Computed values

When the (010) surface of ZrTi3Nb3 (space group P21/m) (11.8 Å film) is calculated with HSE06 (remark: doubtful: it includes the strain energy of another functional's geometry), the surface energy per unit area is 2.1 J m-2. We ran r²SCAN on Sc2FeAl4Ge2 (space group I4/mmm) and found that its density of states N(E) averaged over approximately EF ± 0.2 eV is 0.425 states/eV per atom. When the (11-20) surface plane of PbVAsO6 (space group P312) (7.5 Å thick film) is calculated with HISS+SOC, the theoretical band-gap energy is 3.7 eV. When La on the Sr site (LaSr) in SrCa2Zn2 (space group C2/m) (on 1 of 5 sublattice sites) is calculated with r²SCAN, the substitutional energy is 0.3 eV. We ran HISS on the (100) surface plane of Pb3SnSe4 (space group I4/mmm) (15.2 Å thick film) (remark: doubtful: it includes the strain energy of another functional's geometry) and found that its surface energy per unit area is 0.2 J m-2. When Fe5Ge (space group P-3m1) is calculated with LDA, the density of states N(E) averaged over approximately EF ± 0.4 eV is 0.918 states/eV per atom, the spin polarization P close to the Fermi level is -12.86 % and the largest local magnetic moment (spin contribution) is 2.363 Bohr magnetons. We ran HSE06 on Pb on the Pt site (PbPt) in Pt2Sn3 (space group P63/mmc) (x_Pb = 25%) and found that its density of states N(E) averaged over approximately EF ± 0.4 eV is 0.327 states/eV per atom. When a neutral vacancy on the Pd sublattice (VPd) (6-fold site) in Pd5CuSe8 (space group I-4m2) (pure-element reservoirs, 28-atom supercell) is calculated with r²SCAN, the E_form is 2.1 eV. We ran MACE-MPA-0 (machine-learned potential) on Ca3PdZn8 (space group C2/m) (remark: without LO-TO splitting) and found that its maximum zone-center phonon frequency (no LO-TO splitting) is 171 1/cm. When potassium hexafluoroarsenate(V) (space group C2/m) is calculated with r²SCAN, the electron effective mass m* is 0.88 m_e. When the (100) surface of HfVGe (space group P4/nmm) (14.6 Å film) is calculated with PET-MAD-S 1.6 (machine-learned potential), the surface energy per unit area is 2.5 J m-2. We ran PBE0 on N on the O site (NO) (site 2 of 3) in Mg2CdSn3O6 (space group P1) (on 1 of 12 sublattice sites) (remark: doubtful) and found that its theoretical widest band gap in the vicinity of the Fermi level is 1.387 eV.